DFT results

- α-quartz GeO2 (space group P3121, trigonal), interstitial titanium diffusion, path: the lowest for long-range travel along one line, charge +4: HSE06 hybrid DFT (remark: not checked against measurements) migration barrier 1.11 eV
- V2N (space group P-31m), Cd migration by the vacancy mechanism, on V's site, paired with a vacancy of V: PBEsol on r2SCAN geometries (remark: not checked against measurements; activation energies built on it missed their lab check) migration barrier (in all three dimensions) 3.01 eV, top of the highest hop in which the guest moves (above the lowest guest-vacancy pair) 1.24 eV